At the DFT-r2SCAN level, monoclinic Cr$_{3}$Sn$_{2}$Se$_{6}$ (space group C2/m, #12) shows a Bader volume averaged over Cr sites of 11.6 Å^3, a Bader volume averaged over Sn sites of 22.8 Å^3 and a Bader volume averaged over Se sites of 29.1 Å^3.
According to r2SCAN+rVV10, monoclinic Hg$_{2}$AsCl$_{2}$ (space group C2/m, #12) has an energy above hull (E$_{hull}$) of 0.0 meV per atom, a cohesive energy E$_{c}$ of 2.03 eV/atom, a mass per unit volume of 7.16 g/cm³ and a formation enthalpy with spin-orbit coupling of -0.600 eV/atom.
At the DFT-r2SCAN level, SrMnIrSi2 (space group I-4m2) shows an unscreened Drude plasma energy of 3.58 eV, a lowest bare plasma energy over all polarisations of 3.44 eV, an energy of the lowest-lying plasmon of 16.10 eV, an opaque-surface solar absorptance α$_{sol}$ of 51 %, a luminous transmittance T$_{lum}$ for a 10 nm thin film of 29 % and a spectral width of the indefinite-permittivity range of 0.00 eV.
According to r2SCAN+rVV10, Ti2Te3Se (space group Pm) has a bulk elastic modulus of 30 GPa.
According to r2SCAN+rVV10, triclinic C$_{12}$H$_{9}$Cl$_{2}$N$_{3}$O$_{4}$ (space group P$\bar{1}$, #2) has a first-neighbor distance r(C–Cl) of 1.72 Å.
According to r2SCAN+rVV10, K4IBr3 (space group Pm-3m) has an effective mass of electrons of 0.38 m₀.
At the r2SCAN+rVV10 level, tetragonal Bi$_{2}$Cu$_{2}$InO$_{4}$S$_{2}$ (space group I4/mmm, #139) shows a wavelength of the reflectance dip of 490 nm and a R$_{min}$ at the reflectivity dip of 15 %.
According to r2SCAN shifted to the HSE06 gap, cubic Ra$_{2}$LuPuO$_{6}$ (space group Fm$\bar{3}$m, #225) has a n(0) of 2.04, an electronic part of the relative permittivity (ε$_{el}$) of 4.17, an index of refraction n for 589 nm light of 2.09, an Abbe coefficient of 29, an absorption threshold for vertical transitions at α = 1 μm⁻¹ of 3.04 eV and a calculated offset of the absorption onset above the band gap of 0.02 eV.
According to DFT-r2SCAN, monoclinic Ca$_{2}$Ir$_{2}$Sb (space group C2/c, #15) has an average interband contribution to Im(ε) in the 800–2500 nm range of 21.
According to r2SCAN+rVV10, LuOCl (space group R-3m) has a valence-band hole effective mass within the ab plane of 3.6 m₀ and a hole effective mass along the c axis of 1.4 m₀.
According to r2SCAN+rVV10, monoclinic K$_{2}$MnHfSe$_{4}$ (space group P2/m, #10) has a magnitude of the Mn spin magnetic moment with spin-orbit coupling of 4.42 μB.
At the r2SCAN shifted to the HSE06 gap level, triclinic CaZrTi$_{2}$O$_{7}$ (space group P$\bar{1}$, #2) shows a n(0) of 2.16, an electronic part of the relative permittivity (ε$_{el}$) of 4.68, an index of refraction n for 589 nm light of 2.23, a Δn(λ → ∞) of 0.086, a birefringence at 589 nm of 0.093 and an Abbe coefficient of 26.